Calculated properties

tetragonal MoSe4 (P4/mcc, tetragonal) was studied in r²SCAN+rVV10, where its density equals 6.15 g/cm³, its energy above competing phases equals 182 meV/atom, its cohesive energy equals 3.61 eV/atom and its states at Fermi level equals 0.25 per eV per atom.
triclinic La6Ge6V5S22 (P-1, triclinic) was studied in r²SCAN+rVV10, where its density equals 4.53 g/cm³, its energy above competing phases equals 73 meV/atom, its cohesive energy equals 5.08 eV/atom and its states at Fermi level equals 0.13 per eV per atom.
tetragonal Sc2ZrRu2CuAg (I4mm, tetragonal) was studied in r2SCAN, where its density equals 7.85 g/cm³, its energy above competing phases equals 13 meV/atom, its cohesive energy equals 5.25 eV/atom and its states at Fermi level equals 0.34 per eV per atom.
Within r2SCAN, rhombohedral Sc6V7C12 (R-3, rhombohedral) is found to have a density of 4.81 g/cm³, an energy above competing phases of 122 meV/atom, a cohesive energy of 6.46 eV/atom and a states at Fermi level of 0.30 per eV per atom.
Within r2SCAN, orthorhombic HoInO3 (Pnma, orthorhombic) is found to have a density of 8.50 g/cm³ and an energy above competing phases of 49 meV/atom.
Within r2SCAN, hexagonal Ca5V3O13 (P-6, hexagonal) is found to have a density of 3.16 g/cm³, an energy above competing phases of -4 meV/atom and a cohesive energy of 5.95 eV/atom.
Within r²SCANh, tetragonal Nb18O19 (P4/mmm, tetragonal) is found to have a density of 7.24 g/cm³ and an energy above competing phases of 30 meV/atom.
Within r²SCAN+rVV10, trigonal CsHfReN4 (P-3, trigonal) is found to have a density of 6.53 g/cm³, an energy above competing phases of 81 meV/atom and a cohesive energy of 5.76 eV/atom.
Within r²SCAN+rVV10, TlF3 (Pnma) is found to have a density of 8.89 g/cm³ and a cohesive energy of 3.32 eV/atom. As measured, TlF3 (Pnma) has a density of 8.65 g/cm³ (298 K).
Within r2SCAN, orthorhombic PbSnO4 (Pbcn, orthorhombic) is found to have a density of 8.33 g/cm³, an energy above competing phases of 46 meV/atom and a cohesive energy of 4.28 eV/atom.
Within r2SCAN, tetragonal Sr3Cl2F4 (I4/mmm, tetragonal) is found to have a density of 4.07 g/cm³, an energy above competing phases of 2 meV/atom and a cohesive energy of 5.10 eV/atom.
hexagonal Nb5N6 (P63/mcm, hexagonal) was studied in r2SCAN, where its density equals 7.45 g/cm³, its energy above competing phases equals -33 meV/atom, its cohesive energy equals 6.82 eV/atom and its states at Fermi level equals 0.41 per eV per atom.